Within r²SCAN+rVV10, Ba<sub>2</sub>BiSb<sub>2</sub> (barium bismuth antimonide) [No. 71] is found to have a field gradient Vzz at Bi of -126.97 10²¹ V/m², an asymmetry η of the gradient at Bi of 0.30 and a frequency of ²⁰⁹Bi's highest NQR line of 214.4 MHz.
Within r²SCAN+rVV10, Bi<sub>3</sub>SiTh<sub>5</sub> [No. 193] (element: Bi) is found to have a field gradient Vzz at Bi of 10.76 10²¹ V/m², an asymmetry η of the gradient at Bi of 0.43, a quadrupole coupling of ²⁰⁹Bi of 109.8 MHz and a frequency of ²⁰⁹Bi's highest NQR line of 18.0 MHz.
BaBi<sub>4</sub>Cl<sub>2</sub>O<sub>6</sub> [No. 139] was studied in r²SCAN+rVV10, where its field gradient Vzz at Bi equals -30.33 10²¹ V/m², its asymmetry η of the gradient at Bi equals 0.00 and its frequency of ²⁰⁹Bi's highest NQR line equals 51.6 MHz.